Simulation summary

AgScMoO₅ (Pca2₁, No. 29) / DFT-r2SCAN / formation energy from the elements -2.29 eV per atom
Co₂NiCu₃As₃ (C2/m, No. 12) / r²SCAN+rVV10 / crystallographic density Dx 8.64 g/cc / energy relative to the most stable decomposition products 33 meV per atom / cohesive energy of the solid 4.20 eV per atom / DOS at EF 0.37 per eV per atom
FeAl₂Ge (P2/m, No. 10) / DFT-r2SCAN / formation energy from the elements -0.15 eV per atom
Ga₂SnVO₆ (R3, No. 146) / r²SCAN+U (remark: the magnetic order is undecided) / largest atomic magnetic moment 2.20 Bohr magnetons / magnetic polarization J 0.00 T / absolute spin polarisation at the Fermi level 0.00 % / energy gain of the FM state over the most stable alternative spin configuration -3 meV per magnetic atom